DFT results

r2SCAN meta-GGA predicts that La3Mg7Pt4 (C2/m) has a resistivity times mean free path along worst axis of 33.7 ×10⁻¹⁶ Ω m².
r2SCAN meta-GGA predicts that CrPd5As (P4/mmm) has a resistivity times mean free path along worst axis of 16.7 ×10⁻¹⁶ Ω m².